BaH₂GeO₄ [I4̄2d] by r2SCAN → formation energy per atom -1.99 eV atom⁻¹